r2SCAN predicts that Rh migration by the vacancy mechanism in PtAl2 (Fm-3m) (on Al's site, paired with a vacancy of Al) (remark: this method missed its lab check) has an Ea for diffusion at constant cv of 1.23 eV.
rev-vdW-DF2 predicts that a stack of α-In2Se3-type Ga2Se3 (fourfold side up), α-In2Se3-type Ga2Se3 (fourfold side up) and α-In2Se3-type Ga2Se3 (fourfold side down) (bottom to top) in AcBbA BaCcB CaAbC stacking (sites lettered from the bottom, anions in capitals) (remark: not checked against measurements; rough, as the gap is nearly or fully closed; sensitive to the choice of valence shells) has a binding energy per pair of adjacent layers of 16.20 meV/Å^2.
BEEF-vdW on rescaled rev-vdW-DF2 geometries gives a substitutional Ag impurity at a lattice site 2.2 Å beneath the (0001) surface of Ti (remark: the same calculation in rev-vdW-DF2 missed its lab check on pure metals; magnetic, but relaxed without spin) a substitutional formation energy E_form (Ag supplied by solid silver, Ti removed to solid titanium) of 0.69 eV and a segregation energy relative to the equivalent site 4.5 Å below the surface (negative if this site is favored) of 0.36 eV.
HISS predicts that the Ca–vacancy complex (Ca_Hf–V_O) in m-HfO2 (O site with Hf coordination number 3 and average bond distance 2.08 Å, supercell moment 1 μB for charge -1, 0 μB for charge -2, metastable atomic arrangement for charge -2) (remark: the host also self-traps holes; such values missed their lab check) has a vertical photoluminescence energy for hole capture at charge -2 of 4.64 eV.